Calculated properties

| Formula | Case | Functional | Shortest hydrogen–copper distance, from the molecule to the surface [Å] | Height of the precursor Hf atom above the topmost heavy atom of the undisturbed layer [Å] | net molecular charge in the adsorbed state (Bader partitioning) [e] |
|---|---|---|---|---|---|
| bare Cu(111) surface | (cyclopentadienyl)tris(dimethylamido)hafnium adsorbed on a full inhibitor layer of butyl(dimethylamino)dimethylsilane (bound by SiMe2(nBu)(NMe2) → SiC8H20N* + ½ H2; 1.3 per nm²), less one molecule per cell,, 1.48 nm² cell | r²SCAN+rVV10 | 2.18 | 0.2 | -0.02 |